Relaxed structures from a DFT study of randomly placed Nb atoms on Ni sites in NiSi (Pnma); 6.2 per 100 lattice sites, or 12% of the Ni sites

They can include metastable forms, forms that only their symmetry keeps from distorting, and reference structures, such as a clean host or a free molecule. Many lattices were held, and may come from another functional. Learned potentials proposed many of the starting structures, and made any amorphous part.

A periodic cell (12 Nb, 84 Ni and 96 Si atoms), relaxed in PBEsol with the lattice free:
192
Lattice="-0.0386 6.5986 -11.4741 -10.5879 -6.5619 -5.7501 -10.565 6.5775 5.6894" pbc="T T T"
Si -9.833 0.733 -16.525
Ni -10.71 -0.937 -15.38
Si -12.267 0.845 -14.916
Si -8.906 2.424 -13.866
Si -14.096 2.526 -13.927
Ni -10.59 0.84 -13.324
Ni -15.843 4.092 -13.297
Ni -10.51 4.138 -13.266
Ni -5.329 4.139 -13.208
Ni -13.172 0.863 -12.655
Ni -7.907 0.716 -12.56
Ni -13.103 4.138 -12.57
Ni -7.936 4.108 -12.518
Si -6.292 2.42 -11.955
Si -11.519 2.476 -11.995
Si -11.5 5.811 -11.987
Si -11.562 -0.738 -11.934
Si -6.354 5.79 -11.932
Si -16.735 5.487 -11.82
Si -14.962 0.898 -11.18
Si -9.616 0.868 -11.103
Si -14.8 4.083 -11.056
Si -9.652 4.114 -11.045
Si -4.446 4.218 -11.012
Si -9.779 -2.467 -10.756
Ni -13.335 -0.588 -10.486
Ni -13.218 2.399 -10.47
Ni -7.974 2.504 -10.401
Ni -18.623 5.727 -10.38
Ni -8.062 5.746 -10.429
Ni -2.663 5.668 -10.409
Ni -13.211 5.829 -10.419
Ni -8.015 -0.685 -10.329
Ni -15.878 2.476 -9.821
Ni -10.602 2.463 -9.752
Ni -10.646 5.778 -9.764
Ni -10.608 -0.64 -9.692
Ni -5.378 2.532 -9.707
Ni -15.914 5.589 -9.679
Ni -5.387 5.924 -9.738
Si -17.723 4.029 -9.222
Si -12.244 4.118 -9.155
Si -12.381 -2.076 -9.119
Si -6.997 4.183 -9.116
Si -17.523 7.381 -9.109
Si -12.239 0.868 -9.032
Si -6.984 0.911 -9.031
Si -1.724 4.095 -9.009
Si -7.136 7.262 -8.966
Si -12.307 7.411 -9.018
Si -14.047 2.415 -8.284
Si -19.532 5.752 -8.257
Si -3.598 5.82 -8.263
Si -14.251 -0.679 -8.201
Si -8.839 -0.702 -8.178
Si -8.916 2.524 -8.187
Si -14.091 5.793 -8.196
Si -9.025 5.756 -8.198
Si -3.723 2.555 -8.111
Si -14.301 9.038 -8.138
Si -8.917 8.988 -8.127
Ni -10.582 -2.156 -7.564
Nb -15.864 4.038 -7.551
Ni -10.588 4.088 -7.565
Ni -5.317 4.297 -7.595
Ni -5.27 7.324 -7.559
Ni -10.512 0.859 -7.521
Ni -5.302 0.897 -7.475
Ni -15.772 1.035 -7.542
Ni -15.834 7.292 -7.529
Ni -10.613 7.429 -7.545
Ni -10.54 10.515 -7.532
Ni -7.892 -2.364 -6.952
Ni -13.151 -2.442 -6.942
Ni -13.133 4.079 -6.902
Ni -7.972 4.202 -6.878
Ni -2.665 4.21 -6.871
Ni -7.903 10.713 -6.895
Ni -13.158 0.855 -6.837
Ni -7.881 0.937 -6.826
Ni -7.999 7.302 -6.825
Ni -13.217 7.415 -6.822
Ni -13.256 10.779 -6.829
Nb -18.459 4.075 -6.692
Si -11.38 -3.967 -6.295
Si -6.34 -0.811 -6.28
Si -6.305 2.648 -6.295
Si -6.289 8.983 -6.322
Si -11.538 -0.691 -6.16
Si -11.528 2.469 -6.184
Si -11.576 5.751 -6.206
Si -6.33 5.825 -6.168
Si -11.651 9.045 -6.209
Si -11.412 12.172 -6.206
Si -0.968 2.752 -6.067
Si -16.757 5.873 -6.017
Si -16.755 2.326 -5.901
Si -14.827 -2.415 -5.457
Si -9.724 -2.232 -5.429
Si -4.434 4.359 -5.391
Si -9.709 7.367 -5.364
Si -9.547 0.9 -5.27
Si -9.626 4.19 -5.332
Si -14.888 7.462 -5.281
Si -9.619 10.606 -5.325
Si -14.882 0.76 -5.242
Si -4.676 0.947 -5.249
Si -14.83 4.095 -5.19
Nb -8.018 -4 -4.842
Ni -8.009 8.956 -4.825
Ni -13.15 -4.028 -4.694
Ni -7.986 -0.902 -4.662
Ni -13.211 -0.797 -4.693
Ni -13.251 2.312 -4.673
Ni -7.95 2.577 -4.73
Ni -2.905 2.869 -4.709
Ni -13.319 5.784 -4.685
Ni -13.381 9.227 -4.723
Ni -18.629 2.353 -4.568
Ni -8.003 5.868 -4.603
Ni -5.435 2.712 -4.067
Ni -10.704 8.97 -4.055
Ni -10.624 -3.994 -3.997
Ni -15.878 -0.97 -4.02
Ni -5.449 -0.886 -4.043
Ni -10.579 2.548 -4.004
Ni -5.403 5.915 -3.983
Ni -10.562 -0.726 -3.942
Si -2.536 0.787 -3.875
Ni -15.881 5.872 -3.919
Ni -15.811 2.413 -3.83
Nb -10.781 5.804 -3.689
Si -6.951 0.84 -3.461
Nb -0.503 2.328 -3.522
Si -17.568 4.14 -3.478
Si -12.389 3.917 -3.402
Si -12.483 7.653 -3.361
Si -12.186 -2.404 -3.342
Si -17.445 0.774 -3.343
Si -12.204 0.794 -3.306
Si -7.011 4.235 -3.294
Si -6.965 7.536 -3.3
Si -6.996 -2.454 -3.181
Si -3.65 -1.048 -2.595
Si -8.772 2.486 -2.551
Si -8.96 9.055 -2.616
Si -14.143 -0.957 -2.523
Si -3.729 2.593 -2.54
Si -14.159 5.831 -2.518
Si -8.827 -0.792 -2.404
Si -14.113 2.416 -2.324
Si -19.458 2.512 -2.348
Si -8.754 5.786 -2.279
Ni -5.235 0.553 -1.965
Ni -15.822 4.222 -1.995
Ni -10.424 0.835 -1.887
Ni -5.166 4.26 -1.876
Ni -15.719 0.639 -1.81
Ni -10.408 3.897 -1.799
Ni -10.565 7.65 -1.819
Ni -10.602 10.767 -1.787
Ni -20.868 0.751 -1.554
Nb -2.395 0.775 -1.351
Ni -13.127 4.243 -1.273
Ni -13.184 0.621 -1.182
Ni -7.794 0.923 -1.167
Ni -7.914 7.58 -1.094
Nb -18.286 0.726 -0.918
Nb -7.67 3.97 -0.778
Nb -13.069 7.367 -0.825
Si -5.904 2.246 -0.735
Si -16.47 2.515 -0.666
Si -11.299 5.581 -0.65
Si -11.442 2.349 -0.555
Si -6.202 6.004 -0.467
Si -15.064 4.25 0.168
Si -9.578 0.795 0.339
Si -9.776 7.543 0.328
Si -15.041 0.56 0.416
Si -4.183 0.779 0.368
Si -9.73 4.102 0.579
Nb -13.441 2.393 0.84
Ni -13.317 5.246 0.985
Ni -8.088 6.011 1.034
Ni -8.09 2.294 1.219
Ni -15.971 2.524 1.695
Ni -10.621 2.341 1.76
Nb -5.445 2.483 1.767
Nb -10.979 5.964 1.915
Si -7.157 4.25 2.251
Si -12.277 3.837 2.524
Si -8.9 5.694 3.254

A periodic cell (12 Nb, 84 Ni and 96 Si atoms), relaxed in PBEsol with the lattice free:
192
Lattice="-0.0455 -0.0047 -11.5356 -10.6098 -9.7898 -0.045 -10.6082 9.7879 -0.0376" pbc="T T T"
Si -15.004 -2.38 -11.276
Si -20.263 0.762 -11.276
Si -9.682 -5.779 -11.243
Si -14.953 -5.618 -11.193
Si -14.95 0.868 -11.246
Si -15.039 4.082 -11.155
Si -9.795 4.279 -11.207
Si -4.37 -2.565 -11.109
Si -9.709 -2.522 -11.083
Si -9.888 0.74 -11.14
Si -4.391 0.708 -11.129
Si -9.6 7.369 -11.11
Nb -8.052 2.455 -10.769
Ni -8.102 -0.607 -10.614
Ni -13.298 2.578 -10.588
Ni -8.092 -7.393 -10.529
Ni -8.123 -4.215 -10.522
Ni -13.347 -3.954 -10.506
Ni -2.757 -0.925 -10.545
Ni -18.655 -0.761 -10.484
Ni -8.042 5.592 -10.486
Ni -13.347 -0.855 -10.45
Ni -2.784 2.344 -10.439
Ni -13.308 5.64 -10.349
Ni -5.303 2.46 -9.96
Ni -10.729 -4.25 -9.856
Ni -16.039 2.413 -9.857
Ni -10.652 2.567 -9.912
Ni -15.943 -3.913 -9.82
Ni -5.36 -0.995 -9.791
Ni -10.786 -0.906 -9.824
Ni -10.611 9.028 -9.794
Ni -10.707 5.776 -9.736
Nb -10.808 -7.372 -9.643
Nb -16.073 -0.732 -9.631
Si -7.246 -2.32 -9.476
Nb -5.491 -4.062 -9.416
Si -12.367 0.892 -9.348
Si -12.543 -5.601 -9.194
Si -17.754 -2.582 -9.194
Si -6.858 0.791 -9.212
Si -7.155 -5.899 -9.116
Si -12.336 -2.452 -9.07
Si -1.818 0.598 -9.128
Si -12.23 4.022 -9.062
Si -6.942 4.079 -9.119
Si -12.29 7.36 -9.139
Si -17.762 1.008 -9.037
Si -8.905 -0.866 -8.492
Si -14.21 2.464 -8.451
Si -3.573 -0.918 -8.351
Si -9.114 -4.144 -8.303
Si -19.503 -0.805 -8.272
Si -3.716 2.315 -8.287
Si -8.709 2.545 -8.333
Si -14.255 -3.981 -8.227
Si -8.971 5.607 -8.218
Si -14.109 -0.685 -8.135
Si -8.936 -7.295 -8.043
Si -14.112 5.615 -7.947
Ni -5.161 4.081 -7.79
Ni -5.213 0.527 -7.659
Nb -10.508 0.873 -7.698
Ni -10.55 7.429 -7.652
Ni -10.763 -5.657 -7.611
Ni -15.866 -2.333 -7.606
Ni -10.628 -2.251 -7.553
Ni -15.864 1.06 -7.563
Ni -15.887 3.767 -7.587
Ni -10.634 -9.104 -7.544
Ni -10.485 3.874 -7.488
Ni -5.184 -2.237 -7.414
Ni -13.306 -5.793 -7.026
Ni -7.86 0.686 -6.958
Ni -13.209 1.039 -6.96
Ni -7.892 -5.595 -6.94
Nb -7.836 -2.506 -6.904
Ni -13.27 -2.37 -6.85
Ni -2.568 -2.337 -6.896
Ni -2.64 0.729 -6.918
Ni -18.58 0.822 -6.863
Ni -13.133 3.805 -6.915
Ni -7.968 7.271 -6.948
Nb -7.723 3.995 -6.512
Si -5.922 -4.181 -6.382
Si -16.794 -3.904 -6.412
Si -16.886 -0.691 -6.359
Si -6.11 2.117 -6.39
Si -11.412 5.683 -6.424
Si -11.65 -7.379 -6.333
Si -11.635 -4.017 -6.304
Si -0.98 -0.841 -6.166
Si -11.725 -0.725 -6.124
Si -16.995 2.443 -6.146
Si -6.232 -0.704 -6.004
Si -11.516 2.409 -5.994
Si -4.519 3.915 -5.67
Si -9.826 -5.76 -5.482
Si -20.3 0.801 -5.402
Si -14.816 0.885 -5.402
Si -15.05 3.811 -5.389
Si -9.717 7.402 -5.436
Si -15.167 -2.326 -5.333
Si -9.893 -2.336 -5.318
Si -9.609 0.759 -5.254
Si -4.167 0.813 -5.277
Si -4.457 -2.237 -5.233
Si -9.763 4.029 -5.098
Nb -13.413 5.693 -4.962
Ni -18.67 -0.816 -4.858
Nb -8.009 -4.071 -4.81
Ni -13.275 -7.213 -4.691
Ni -8.122 -7.207 -4.71
Nb -13.543 -4.164 -4.664
Ni -8.146 5.905 -4.739
Ni -13.393 -0.998 -4.593
Ni -8.081 -0.994 -4.631
Ni -2.651 -0.936 -4.644
Ni -13.291 2.575 -4.62
Ni -8.148 2.336 -4.418
Ni -16.176 -4.315 -4.298
Ni -15.99 -0.553 -4.149
Ni -10.711 5.814 -4.05
Ni -10.678 -7.415 -4.041
Ni -10.646 -4.106 -4.012
Ni -5.368 -4.138 -4.033
Ni -15.985 2.284 -3.958
Ni -10.683 8.965 -4.016
Ni -10.759 -0.763 -3.893
Ni -5.328 -0.62 -3.88
Nb -5.488 2.488 -3.884
Ni -10.668 2.373 -3.798
Si -17.684 -2.368 -3.564
Si -17.714 0.833 -3.457
Si -12.37 0.83 -3.387
Si -1.72 0.795 -3.377
Si -7.234 4.254 -3.351
Si -12.188 -5.757 -3.279
Si -6.942 -5.787 -3.287
Si -12.255 -2.496 -3.26
Si -6.895 -2.437 -3.256
Si -12.297 4.156 -3.282
Si -12.331 7.304 -3.275
Si -7.156 0.636 -3.241
Si -19.539 -0.848 -2.595
Si -8.993 5.845 -2.561
Si -8.96 -7.393 -2.48
Si -14.266 5.704 -2.491
Si -8.922 -4.051 -2.392
Si -8.983 -0.89 -2.449
Si -3.569 -0.826 -2.421
Si -14.148 -0.591 -2.416
Si -14.277 2.48 -2.45
Si -3.548 2.468 -2.355
Nb -15.652 -2.552 -2.266
Si -8.943 2.462 -2.232
Si -13.882 -4.284 -2.12
Ni -10.571 -9.108 -1.912
Ni -10.484 -5.744 -1.855
Ni -15.949 0.759 -1.9
Ni -5.246 4.358 -1.879
Ni -10.57 -2.427 -1.768
Ni -5.249 -2.432 -1.753
Ni -5.206 0.712 -1.785
Ni -10.645 0.79 -1.786
Ni -15.888 4.072 -1.825
Ni -10.603 4.219 -1.841
Ni -10.586 7.39 -1.806
Ni -18.522 -2.43 -1.244
Ni -18.528 0.744 -1.24
Ni -8.006 0.674 -1.157
Ni -7.99 4.312 -1.197
Ni -7.902 -5.77 -1.141
Ni -13.105 -2.367 -1.084
Ni -2.58 0.804 -1.103
Ni -13.16 0.968 -1.113
Ni -13.269 4.121 -1.107
Ni -13.252 7.313 -1.109
Ni -13.024 -5.938 -0.957
Ni -7.933 -2.434 -1.027
Si -6.088 2.551 -0.781
Si -11.533 2.559 -0.558
Si -11.462 -7.505 -0.534
Si -11.577 -4.098 -0.52
Si -16.857 -3.99 -0.481
Si -16.837 -0.874 -0.546
Si -16.902 2.387 -0.541
Si -6.278 -4.102 -0.423
Si -11.595 -0.807 -0.434
Si -6.266 -0.808 -0.449
Si -0.971 -0.843 -0.427
Si -11.624 5.774 -0.444

A periodic cell (12 Nb, 84 Ni and 96 Si atoms), relaxed in PBEsol with the lattice free:
192
Lattice="5.3271 0.0513 -11.5044 10.8429 6.3948 5.8074 5.3786 -12.7944 0.085" pbc="T T T"
Si 11.634 -11.681 -10.822
Ni 8.045 -7.182 -10.315
Ni 8.107 -3.938 -10.348
Ni 10.712 -3.9 -9.719
Ni 10.709 -10.049 -9.647
Ni 10.707 -7.2 -9.635
Ni 5.253 -1.05 -9.556
Si 9.08 -5.552 -9.024
Si 9.014 -2.376 -8.965
Si 8.93 0.836 -9.048
Si 9.004 -8.72 -8.929
Si 14.384 -8.667 -8.945
Si 12.379 -3.924 -8.229
Si 12.299 -0.697 -8.243
Si 12.549 -10.163 -8.105
Si 7.124 -7.135 -8.121
Si 12.416 -7.116 -8.086
Si 7.064 -4.049 -8.147
Si 7.157 -1.013 -8.079
Si 12.047 2.179 -8.016
Nb 5.465 0.829 -7.83
Ni 16.11 -8.68 -7.47
Ni 16.151 -5.696 -7.453
Ni 10.763 -5.562 -7.513
Ni 10.713 -2.313 -7.463
Ni 10.543 0.639 -7.458
Ni 10.77 -8.766 -7.446
Ni 5.375 -2.453 -7.441
Nb 13.614 3.88 -7.014
Ni 8.054 0.844 -6.853
Ni 8.101 -8.768 -6.79
Ni 8.137 -5.549 -6.781
Ni 13.482 -5.438 -6.803
Nb 13.576 -2.29 -6.753
Ni 13.514 -8.643 -6.726
Ni 8.097 -2.571 -6.716
Ni 13.417 0.743 -6.702
Si 4.352 -0.782 -6.202
Si 9.71 2.427 -6.204
Si 9.773 -10.318 -6.088
Si 9.78 -7.152 -6.121
Si 9.811 -3.997 -6.078
Si 15.282 -4.038 -6.095
Si 15.156 -7.132 -6.01
Si 9.614 -0.838 -6.048
Si 15.25 -0.537 -5.908
Si 15.225 2.226 -5.948
Si 15.318 5.547 -5.804
Si 6.212 0.85 -5.368
Si 11.697 3.979 -5.36
Si 6.339 -8.756 -5.34
Si 6.397 -5.612 -5.307
Si 11.769 -5.487 -5.305
Si 11.759 -8.694 -5.249
Si 17.128 -5.603 -5.221
Si 6.326 -2.449 -5.242
Si 11.651 -2.338 -5.244
Si 11.624 0.803 -5.227
Si 17.321 0.821 -5.191
Si 17.108 -2.283 -5.145
Si 17.066 3.625 -5.125
Ni 7.903 2.352 -4.771
Ni 7.979 -7.25 -4.69
Ni 7.829 -0.676 -4.717
Ni 8.024 -10.268 -4.628
Ni 13.375 -7.083 -4.563
Ni 18.803 -3.761 -4.58
Ni 2.774 -0.799 -4.613
Ni 18.759 -7.362 -4.452
Ni 7.983 -4.027 -4.548
Ni 13.389 -3.891 -4.505
Ni 13.371 -0.681 -4.526
Ni 13.389 2.291 -4.543
Ni 5.254 -0.787 -3.968
Ni 10.65 -10.278 -3.912
Ni 5.372 -7.175 -3.928
Ni 10.787 -7.064 -3.941
Ni 5.419 -4.112 -3.899
Ni 16.107 -4.01 -3.876
Ni 10.659 -0.817 -3.876
Ni 10.722 2.497 -3.922
Ni 16.215 -0.621 -3.789
Ni 16.104 2.158 -3.722
Nb 16.02 -7.218 -3.565
Nb 10.59 -3.93 -3.613
Si 19.73 -5.514 -3.494
Si 3.742 -2.504 -3.356
Si 9.052 0.845 -3.402
Si 3.677 0.928 -3.356
Si 14.28 -8.967 -3.265
Si 9.046 -8.711 -3.287
Si 8.922 -5.766 -3.264
Si 8.839 -2.153 -3.29
Si 14.478 -2.281 -3.245
Si 14.458 3.843 -3.182
Si 14.356 -5.399 -3.142
Si 14.402 0.757 -3.099
Si 6.955 -0.723 -2.507
Si 6.949 2.551 -2.541
Si 7.026 -10.355 -2.419
Si 7.11 -7.198 -2.435
Si 12.524 -7.176 -2.365
Si 17.91 -3.906 -2.425
Si 12.453 -0.788 -2.382
Si 7.122 -3.956 -2.347
Si 2.034 -0.713 -2.323
Si 12.476 2.336 -2.347
Si 18.081 -7.234 -2.156
Si 12.576 -3.951 -2.116
Ni 10.708 -8.621 -1.788
Ni 10.69 -5.785 -1.754
Ni 5.437 -2.447 -1.817
Ni 5.371 0.897 -1.814
Ni 5.504 -8.66 -1.733
Ni 5.452 -5.659 -1.728
Ni 16.246 -2.31 -1.748
Ni 10.672 -2.128 -1.675
Ni 10.799 0.779 -1.693
Ni 16.338 -5.436 -1.636
Ni 16.245 0.737 -1.638
Ni 10.947 3.919 -1.626
Ni 2.845 -2.601 -1.182
Ni 8.081 -8.818 -1.076
Ni 13.562 -8.838 -1.057
Ni 8.043 -5.6 -1.058
Ni 8.075 -2.171 -1.071
Ni 2.779 1.071 -1.136
Ni 13.621 -5.664 -0.995
Ni 18.981 -5.447 -1.05
Ni 13.598 -2.257 -0.988
Nb 8.14 0.987 -1.012
Ni 13.517 0.721 -0.948
Ni 13.627 3.879 -0.947
Si 4.423 -0.816 -0.58
Si 9.73 -3.948 -0.529
Si 9.788 -10.246 -0.394
Si 9.646 -7.191 -0.355
Si 4.485 -4.027 -0.407
Si 15.287 -3.905 -0.363
Si 4.529 -10.272 -0.342
Si 4.442 -7.174 -0.314
Si 15.344 -7.155 -0.344
Si 15.246 -0.794 -0.282
Si 15.265 2.32 -0.31
Si 10.045 2.447 -0.225
Si 9.816 -0.731 -0.121
Si 11.613 -5.651 0.297
Si 6.406 -8.746 0.428
Si 11.639 -8.687 0.366
Si 6.385 -2.335 0.425
Si 11.756 -2.311 0.369
Si 6.086 0.868 0.449
Si 6.372 -5.611 0.505
Si 17.314 -5.492 0.478
Si 11.863 0.681 0.602
Si 11.935 3.943 0.554
Ni 13.337 -7.175 0.947
Nb 2.422 -0.881 0.868
Ni 7.971 -7.244 1.144
Ni 7.963 -3.995 1.055
Ni 7.826 -0.519 1.104
Ni 13.542 2.285 1.142
Ni 8.107 -10.325 1.191
Ni 13.538 -0.941 1.233
Nb 13.412 -4.133 1.284
Nb 8 2.547 1.314
Ni 5.215 -0.844 1.73
Ni 10.628 -7.107 1.791
Ni 16.255 -3.922 1.846
Ni 5.228 2.492 1.768
Ni 11.235 5.696 1.795
Ni 10.907 2.313 1.881
Nb 10.607 -3.905 1.989
Ni 10.854 -0.888 1.971
Si 9.421 4.401 2.119
Si 8.851 -2.138 2.283
Si 14.909 -5.785 2.431
Si 8.927 -5.691 2.511
Si 14.569 0.703 2.54
Si 9.189 0.725 2.642
Si 14.586 -2.401 2.697
Si 12.445 -7.23 3.149
Si 12.732 2.189 3.294
Si 12.631 -0.853 3.454
Si 12.396 -3.785 3.684
Nb 11.013 3.989 3.973
Ni 11.019 0.791 4.088
Ni 10.842 -2.184 4.217
Ni 16.459 -5.757 4.294
Nb 13.72 -5.667 4.717
Ni 13.684 0.765 4.797
Ni 13.648 -2.36 4.898
